Computed values

orthorhombic PbSnS3 in Cmcm, no. 63 | PBEsol (remark: doubtful) | static k value: 33
rhombohedral NaAg2GaCl6 in R3, no. 146 | PBEsol | static k value: 10
orthorhombic Cs2Ag2HfSe4 in C222, no. 21 | PBEsol | static k value: 9
hexagonal YTa7O19 in P-6c2, no. 188, +1% biaxial strain parallel to (0001) | PBEsol | static k value: 42
triclinic GaSeS in P1, no. 1 | PBEsol (remark: doubtful) | static k value: 13
trigonal ordered Sc0.5Ga0.5N in P3m1, no. 156, under 1.5 GPa | PBEsol | static k value: 13
Li9NTe3 in Pm-3m | PBEsol | static k value: 11
Na2Ba2UO2S4 in P-1 | PBEsol | static k value: 14
tetragonal Sc2GaAlN4 in I-4, no. 82 | PBEsol | static k value: 12
trigonal YScCu2O4 in P-3m1, no. 164 | PBEsol | static k value: 14
tetragonal SrLaGaO4 in I4mm, no. 107 | r2SCAN | static k value: 27; vs measured: SrLaGaO4 (I4/mmm): static permittivity 22 (300 K, at 10 GHz)